Ta in an interstitial position (Ta(i)) in hexagonal lanthanum oxide in P-3m1 was studied in DFT (r2SCAN), where its Bader charge of the Ta atom (defect charge +5) equals 2.96 e, its Bader charge of the Ta atom (defect charge +3) equals 2.25 e and its Bader charge of the Ta atom (defect charge +1) equals 1.75 e.
Within r2SCAN+rVV10, Ta on In's site in In3AlAs4 in P-43m (an ordered alloy) is found to have a Bader charge of the Ta atom (defect charge +2) of 1.59 e, a Bader charge of the Ta atom (defect charge +1) of 1.46 e and a Bader charge of the Ta atom (defect charge 0) of 1.29 e.
Within DFT (r2SCAN), interstitial Ta in cubic SrTiO3 in Pm-3m is found to have a Bader charge of the Ta atom (defect charge +5) of 2.80 e.
Within DFT (r2SCAN), interstitial Ta in CaF2 in Fm-3m (remark: this charge state isn't settled) is found to have a Bader charge of the Ta atom (defect charge -1) of 0.05 e.
Within DFT (r2SCAN), a Ta-for-Hf substitution (Ta(Hf)) in baddeleyite-type hafnium oxide is found to have a Bader charge of the Ta atom (defect charge +1) of 3.04 e, a Bader charge of the Ta atom (defect charge 0) of 2.65 e and a Bader charge of the Ta atom (defect charge -1) of 2.26 e.
A Ta-for-Bi substitution (Ta(Bi)) in BiSbTe3 in P2/m (atomically ordered alloy) was studied in r2SCAN+rVV10, where its Bader charge of the Ta atom (defect charge +2) equals 1.52 e, its Bader charge of the Ta atom (defect charge +1) equals 1.42 e and its Bader charge of the Ta atom (defect charge 0) equals 1.30 e.
Within DFT (r2SCAN), a Ta-for-C substitution (Ta(C)) in 4H-silicon carbide in P63mc (Wyckoff 2a site, 4-fold coordinated by Si, mean neighbour distance 1.89 Å) is found to have a Bader charge of the Ta atom (defect charge +2) of 0.80 e, a Bader charge of the Ta atom (defect charge +1) of -0.06 e and a Bader charge of the Ta atom (defect charge -1) of 0.49 e.
Within DFT (r2SCAN), Ta in an interstitial position (Ta(i)) in ferroelectric lithium niobate in R3c is found to have a Bader charge of the Ta atom (defect charge +3) of 2.59 e.
Interstitial Ta in trigonal Te in P3121 was studied in r2SCAN+rVV10, where its Bader charge of the Ta atom (defect charge +3) equals 1.37 e, its Bader charge of the Ta atom (defect charge +2) equals 1.30 e, its Bader charge of the Ta atom (defect charge +1) equals 1.29 e, its Bader charge of the Ta atom (defect charge 0) equals 1.30 e and its Bader charge of the Ta atom (defect charge -1) equals 1.27 e.
Within DFT (r2SCAN), a Ta-for-Y substitution (Ta(Y)) in rhombohedral yttrium oxyfluoride in R-3m is found to have a Bader charge of the Ta atom (defect charge +2) of 3.01 e, a Bader charge of the Ta atom (defect charge +1) of 2.59 e, a Bader charge of the Ta atom (defect charge 0) of 2.14 e and a Bader charge of the Ta atom (defect charge -3) of 0.96 e.
Within DFT (r2SCAN), Ta in an interstitial position (Ta(i)) in GaAl7N8 in Cm (atomically ordered alloy) is found to have a Bader charge of the Ta atom (defect charge +5) of 2.52 e, a Bader charge of the Ta atom (defect charge +3) of 1.60 e, a Bader charge of the Ta atom (defect charge +1) of 1.37 e, a Bader charge of the Ta atom (defect charge 0) of 1.73 e and a Bader charge of the Ta atom (defect charge -1) of 1.56 e.
Ta on Y's site in YAG (Y3Al5O12) in Ia-3d was studied in DFT (r2SCAN), where its Bader charge of the Ta atom (defect charge +2) equals 3.06 e, its Bader charge of the Ta atom (defect charge +1) equals 2.62 e, its Bader charge of the Ta atom (defect charge 0) equals 2.12 e and its Bader charge of the Ta atom (defect charge -1) equals 1.77 e.
A Ta-for-Zr substitution (Ta(Zr)) in baddeleyite (zirconia) was studied in DFT (r2SCAN), where its Bader charge of the Ta atom (defect charge +1) equals 3.04 e.
Interstitial Ta in FeSi-type RuSi in P213 was studied in DFT (r2SCAN) (remark: the guest may have taken a host atom's site; may be far off, from a poor partition), where its Bader charge of the Ta atom (defect charge +3) equals 1.42 e, its Bader charge of the Ta atom (defect charge +1) equals 1.36 e and its Bader charge of the Ta atom (defect charge 0) equals 1.33 e.
Ta in an interstitial position (Ta(i)) in disilicon dinitride oxide (Si2ON2) in Cmc21 was studied in DFT (r2SCAN), where its Bader charge of the Ta atom (defect charge +4) equals 2.46 e, its Bader charge of the Ta atom (defect charge +3) equals 1.98 e, its Bader charge of the Ta atom (defect charge 0) equals 1.20 e, its Bader charge of the Ta atom (defect charge -1) equals 1.03 e, its Bader charge of the Ta atom (defect charge -2) equals 2.05 e and its Bader charge of the Ta atom (defect charge -3) equals 0.64 e.
Ta on Zr's site in HfZrO4 in Cmmm was studied in DFT (r2SCAN), where its Bader charge of the Ta atom (defect charge +1) equals 3.07 e and its Bader charge of the Ta atom (defect charge 0) equals 2.68 e.
Within DFT (r2SCAN), Ta in an interstitial position (Ta(i)) in aluminum nitride (AlN) is found to have a Bader charge of the Ta atom (defect charge +5) of 2.51 e, a Bader charge of the Ta atom (defect charge +3) of 1.60 e, a Bader charge of the Ta atom (defect charge 0) of -0.03 e and a Bader charge of the Ta atom (defect charge -1) of 0.14 e.
A Ta-for-Al substitution (Ta(Al)) in rhombohedral aluminum fluoride was studied in DFT (r2SCAN), where its Bader charge of the Ta atom (defect charge +2) equals 3.36 e, its Bader charge of the Ta atom (defect charge +1) equals 2.88 e, its Bader charge of the Ta atom (defect charge 0) equals 2.31 e, its Bader charge of the Ta atom (defect charge -1) equals 1.66 e and its Bader charge of the Ta atom (defect charge -2) equals 1.16 e.
Within DFT (r2SCAN), a Ta-for-Sn substitution (Ta(Sn)) in rutile tin dioxide is found to have a Bader charge of the Ta atom (defect charge +1) of 3.10 e.